Simulation summary

Q: What does DFT-LDA give for SnZr3 (P63/mmc, #194) (remark: doubtful: it includes the strain energy of another functional's geometry)?
A: The E_form is -0.40 eV/atom.

Task: estimate the PET-OMat-S (machine-learned potential) result for GaLaMgY (P4mm, #99).
Answer: E_form -0.35 eV/atom

Q: What does SevenNet-0 (machine-learned potential) give for Ir5Ta3Ti3W (Cmmm, #65) (2/2 superlattice) (remark: doubtful: it relaxed to a cell whose proportions differ from the given one's by over 8%)?
A: The E_form is -0.64 eV/atom.

Task: estimate the WC result for AlGaPt2Rh (Cmmm, #65) (1/1 superlattice) (remark: doubtful: it includes the strain energy of another functional's geometry).
Answer: E_form -0.71 eV/atom

Task: estimate the DFT (r2SCAN) result for TiGe (Pnma).
Answer: E_form -0.64 eV/atom

Task: estimate the SevenNet-0 (machine-learned potential) result for AlAuZn (P4/nmm, #129) (3/3 superlattice).
Answer: E_form -0.31 eV/atom

Task: estimate the PET-OMat-S (machine-learned potential) result for GeMg2SnSr (I4mm, #107) (3/3 superlattice).
Answer: E_form -0.44 eV/atom

Q: What does TM give for NdReGe (P4/nmm) (remark: doubtful: it includes the strain energy of another functional's geometry)?
A: The E_form is -0.37 eV/atom.

Q: What does r2SCAN+D3(BJ) give for HfZrSn2S8 (P2/m) (1 + 1 superlattice)?
A: The E_form is -1.17 eV/atom.

Q: What does PET-MAD-S 1.6 (machine-learned potential) give for ZrTaV4 (Pmma) (2 + 2 superlattice)?
A: The E_form is -0.02 eV/atom.

Task: estimate the OFR2 result for L12 Ni3Pt (Pm-3m, #221) (remark: doubtful: it includes the strain energy of another functional's geometry).
Answer: E_form -0.07 eV/atom

Task: estimate the r2SCAN+D3(BJ) result for Br3Cl3HfTi (P-31m, #162) (2/2 superlattice).
Answer: E_form -1.86 eV/atom

Q: What does hybrid DFT (HSE06) give for HfNZnZr (C2/m, #12) (2/2 superlattice) (remark: doubtful: it includes the strain energy of another functional's geometry)?
A: The E_form is -1.07 eV/atom.

Q: What does MACE-MPA-0 (machine-learned potential) give for Pb3Se2SnTe2 (Cm, #8)?
A: The E_form is -0.46 eV/atom.

Task: estimate the hybrid DFT (HSE06) result for AlNaTe2 (P-3m1, #164) (remark: doubtful: it includes the strain energy of another functional's geometry).
Answer: E_form -0.74 eV/atom

Q: What does DFT (PBEsol) give for Ir4LiMgSn4 (P21/m, #11) (2/2 superlattice)?
A: The E_form is -0.30 eV/atom.

Q: What does DFT (r2SCAN) give for MgZnC (P4/nmm) (3 + 3 superlattice)?
A: The E_form is 0.36 eV/atom.

Q: What does PET-OMat-S (machine-learned potential) give for B3NbTa (C2/m, #12) (2/2 superlattice)?
A: The E_form is -0.74 eV/atom.

Task: estimate the DFT (r2SCAN) result for MgCdTe2 (P4/mmm).
Answer: E_form -0.68 eV/atom

Task: estimate the OFR2 result for Hf2Ta2WRu (Pmm2) (2 + 2 superlattice) (remark: doubtful: it includes the strain energy of another functional's geometry).
Answer: E_form -0.18 eV/atom

Task: estimate the DFT (PBEsol) result for Nb6GaPt (Pm-3).
Answer: E_form -0.33 eV/atom

Task: estimate the MACE-MPA-0 (machine-learned potential) result for CrFeSiGe (P4/nmm) (1 + 1 superlattice).
Answer: E_form -0.01 eV/atom

Task: estimate the MS2 result for AgBrGa2S3 (Cm, #8) (remark: doubtful: it includes the strain energy of another functional's geometry).
Answer: E_form -0.63 eV/atom

Q: What does r2SCAN+D3(BJ) give for a two-dimensional crystal of In2O (indium suboxide)?
A: The E_form is -0.72 eV/atom.